orthorhombic TiPdIn [Cmcm]; DFT (r2SCAN); number of electrons in occupied 3d states per Ti atom: 2.8; E<sub>F</sub>-referenced center of mass of the occupied Ti 3d partial DOS: -1.75 eV; number of electrons in occupied 4d states per Pd atom: 9.3; E<sub>F</sub>-referenced center of mass of the occupied Pd 4d partial DOS: -3.56 eV; number of electrons in occupied 5s states per In atom: 1.1; E<sub>F</sub>-referenced center of mass of the occupied In 5s partial DOS: -6.47 eV
orthorhombic YAsSe [Pnma]; DFT (r2SCAN); elastic stiffness C44: 84.1 GPa; elastic stiffness C55: 40.9 GPa; elastic stiffness C66: 41.2 GPa
Gd2ThMg [P4/mmm]; DFT (r2SCAN); calculated energy gap: 0.00 eV
cubic Ba<sub>2</sub>HfZrO<sub>6</sub> [Fm-3m]; DFT (r2SCAN); mean net atomic charge of Ba from Bader analysis: 1.58 e; mean net atomic charge of Hf from Bader analysis: 2.68 e; mean net atomic charge of Zr from Bader analysis: 2.65 e; mean net atomic charge of O from Bader analysis: -1.41 e
tetragonal DyNiB<sub>4</sub> [I4/mmm]; DFT (r2SCAN); formation energy: -0.65 eV/atom
rhombohedral SrIrCuGa [R3m]; DFT (r2SCAN); bulk elastic modulus: 76 GPa
rhombohedral V<sub>6</sub>CN<sub>3</sub> [R3]; DFT (r2SCAN); V 3d projected DOS at the Fermi level (states/eV per V atom): 0.66; C 2p projected DOS at the Fermi level (states/eV per C atom): 0.048; N 2p projected DOS at the Fermi level (states/eV per N atom): 0.051
monoclinic Cs<sub>4</sub>PbO<sub>4</sub> [P2<sub>1</sub>/c]; r2SCAN+rVV10; band gap pressure coefficient: 107 meV/GPa; calculated band gap volume deformation potential: -2.78 eV; calculated volume deformation potential of the minimum direct band gap: -2.78 eV; incompressibility K: 25.9 GPa
L21 Ru<sub>2</sub>MnGa; DFT (r2SCAN) (remark: metallic, and in good metals electrons carry most of the heat); electronic thermal conductivity at 300 K from the Wiedemann–Franz law (PBEsol): 23 W/m-K; Pugh's ductility index (B/G): 1.71; longitudinal sound velocity v<sub>L</sub>: 6.25 km/s; transverse elastic wave velocity v<sub>t</sub>: 3.58 km/s; average elastic wave velocity v<sub>m</sub>: 3.98 km/s; Debye temperature T<sub>D</sub>: 501 K; κ<sub>min</sub>: 1.3 W/m-K
orthorhombic Ni<sub>3</sub>RhIr<sub>2</sub> [Fddd]; DFT (r2SCAN); number of electrons in occupied 3d states per Ni atom: 8.8; E<sub>F</sub>-referenced center of mass of the occupied Ni 3d partial DOS: -2.02 eV; number of electrons in occupied 4d states per Rh atom: 8.2; E<sub>F</sub>-referenced center of mass of the occupied Rh 4d partial DOS: -3.41 eV; number of electrons in occupied 5d states per Ir atom: 7.9; E<sub>F</sub>-referenced center of mass of the occupied Ir 5d partial DOS: -3.93 eV
orthorhombic NaTl<sub>4</sub>Br<sub>5</sub> [Immm]; r2SCAN+rVV10; number of electrons in occupied 6s states per Tl atom: 1.9; DOS-weighted average of E − E<sub>VBM</sub> over occupied Tl 6s states: -3.92 eV; number of electrons in occupied 6p states per Tl atom: 0.8; number of electrons in occupied 4p states per Br atom: 5.4; DOS-weighted average of E − E<sub>VBM</sub> over occupied Br 4p states: -2.07 eV
orthorhombic TbRhSb [Pnma]; DFT (r2SCAN); unscreened Drude ħω_p: 3.69 eV; lowest unscreened intraband plasma energy over electric-field directions: 3.18 eV; lowest volume plasmon energy E<sub>p</sub>: 16.38 eV; fraction of incident sunlight absorbed by an opaque specimen: 54 %; T<sub>lum</sub> (film thickness 10 nm): 34 %; bandwidth of hyperbolic dispersion: 0.00 eV
orthorhombic C<sub>3</sub>H<sub>10</sub>Cd<sub>2</sub>N<sub>2</sub>Se<sub>2</sub> [Cmc2<sub>1</sub>]; r2SCAN+rVV10; conduction-band effective mass: 0.55 m_e
orthorhombic La<sub>2</sub>AgGaTe<sub>5</sub> [Cmc2<sub>1</sub>]; r2SCAN+rVV10; elastic stiffness C11: 94.8 GPa; elastic stiffness C12: 30.9 GPa; elastic stiffness C13: 38.2 GPa; elastic stiffness C22: 63.5 GPa; elastic stiffness C23: 32.3 GPa; elastic stiffness C33: 83.2 GPa
triclinic SrAg<sub>2</sub>SiSeS<sub>3</sub> [P1]; r2SCAN shifted to the HSE06 gap; calculated absorption onset relative to the band gap: 1.34 eV; direct absorption edge (α = 10 μm⁻¹): 3.47 eV; direct absorption coefficient at 589 nm: 0.080 per μm; theoretical maximum power conversion efficiency of a 0.5 μm thick solar cell from direct absorption: 5.2 %
Tl3SmBi2Se6 [C2/m]; r2SCAN+rVV10 (remark: 4f levels left out); energy above the convex hull: 3 meV atom⁻¹; density ρ: 7.75 g/cc; SOC-corrected formation energy: -0.798 eV/atom
monoclinic NiZr<sub>4</sub>S<sub>8</sub> [C2/m]; DFT (r2SCAN); volume per atom: 20.4 A^3/atom
monoclinic V<sub>5</sub>W<sub>2</sub>Mo<sub>4</sub> [C2/m]; DFT (r2SCAN); V 3d projected DOS at the Fermi level (states/eV per V atom): 0.86; W 5d projected DOS at the Fermi level (states/eV per W atom): 0.35; Mo 4d projected DOS at the Fermi level (states/eV per Mo atom): 0.36
tetragonal Sr<sub>2</sub>NiCu<sub>3</sub>Ge<sub>4</sub> [P-4m2]; DFT (r2SCAN); main component V<sub>zz</sub> of the EFG tensor at Sr: 1.22 ×10²¹ V/m²; η of the EFG at Sr: 0.44; magnitude of e²qQ/h at the Sr site: 9.03 MHz; position of the highest-frequency peak in the strontium NQR spectrum: 1.48 MHz; main component V<sub>zz</sub> of the EFG tensor at Ni: 0.23 ×10²¹ V/m²; η of the EFG at Ni: 0.00
cubic La<sub>6</sub>In<sub>2</sub>ON [Fm-3m]; r2SCAN+rVV10; real permittivity ε′ at 633 nm: -6.8; imaginary part of the dielectric constant at a wavelength of 633 nm: 18
orthorhombic Nb<sub>3</sub>CSb [Cmcm]; DFT (r2SCAN); mean Bader atomic volume of niobium: 15.0 Å³; mean Bader atomic volume of carbon: 11.6 Å³; mean Bader atomic volume of antimony: 25.3 Å³
Ba2LaCu5S6 [C2/m]; DFT (r2SCAN); band gap pressure coefficient: -28.5 meV/GPa; calculated band gap volume deformation potential: 1.60 eV; calculated volume deformation potential of the minimum direct band gap: 1.16 eV; incompressibility K: 56.3 GPa
FrAcF4 [P4/mmm]; r2SCAN shifted to the HSE06 gap; ordinary index n<sub>o</sub> at 589 nm (E ⊥ c): 1.56; RI at 589 nm (along c): 1.54
La2ScPt4Ge3 [P-4m2]; DFT (r2SCAN); Fermi-level density of states: 0.78 per eV per atom